Computed values

Compound  Symmetry  Case  Method  Mean distance from Cs to its 6 nearest neighbours [Å]
CsRbO2  Pmmm  2:2 superlattice  DFT (PBEsol)  2.948